## LaPdSnGe(1 3 1) slab (space group Cmcm, #63), Pd termination above LaSn
DFT (r2SCAN) results
shift of the outer Pd atoms toward the vacuum, relative to the slab midplane: -0.60 Å

## BaCo2(AsO4)2 (BCAO) (space group R-3, #148), (0001) surface, half a layer of Ba termination above O
r2SCAN+U results
shift of the outer Ba atoms toward the vacuum, relative to the slab midplane: -0.46 Å

## Ba2ZnS3(1 0 0) slab (space group Pnma, #62), Ba termination above S and S
r2SCAN+rVV10 results
shift of the outer Ba atoms toward the vacuum, relative to the slab midplane: -0.38 Å

## Sc5As4Te(0 1 1) slab (space group Immm, #71), half a layer of Te termination above Sc
DFT (r2SCAN) results
shift of the outer Te atoms toward the vacuum, relative to the slab midplane: 0.36 Å

## LiMgAuSn(1 0 0) slab (space group F-43m, #216), half a layer of MgSn termination above LiAu
DFT (r2SCAN) results
shift of the outer Mg atoms toward the vacuum, relative to the slab midplane: -0.36 Å
shift of the outer Sn atoms toward the vacuum, relative to the slab midplane: -0.05 Å

## rocksalt strontium oxide(2 1 0) slab, SrO termination above SrO
DFT (r2SCAN) results
shift of the outer Sr atoms toward the vacuum, relative to the slab midplane: -0.07 Å
shift of the outer O atoms toward the vacuum, relative to the slab midplane: -0.16 Å

## A15 Mo3Ga(1 0 0) slab, half a layer of Mo termination above Mo2Ga
DFT (r2SCAN) results
shift of the outer Mo atoms toward the vacuum, relative to the slab midplane: -0.19 Å

## Mg2RhPt(1 0 0) slab (space group Fm-3m, #225), half a layer of RhPt termination above 2 Mg
DFT (r2SCAN) results
shift of the outer Rh atoms toward the vacuum, relative to the slab midplane: -0.23 Å
shift of the outer Pt atoms toward the vacuum, relative to the slab midplane: -0.24 Å

## double perovskite tricalcium tungstate(1 0 -1) slab, O termination above O, O and Ca
DFT (r2SCAN) results
shift of the outer O atoms toward the vacuum, relative to the slab midplane: -0.27 Å

## La2CoGa6(1 1 0) slab (space group Fm-3m, #225), 2 Ga termination above La2CoGa2
DFT (r2SCAN) results
shift of the outer Ga atoms toward the vacuum, relative to the slab midplane: -0.11 Å

## ScZr2N2(0 1 1) slab (space group Immm, #71), Zr termination above N
DFT (r2SCAN) results
shift of the outer Zr atoms toward the vacuum, relative to the slab midplane: -0.10 Å

## Fe(IO3)3 (space group P63), (11-20) surface, ending in half a plane of Fe over O
DFT (r2SCAN) results
shift of the outer Fe atoms toward the vacuum, relative to the slab midplane: -0.87 Å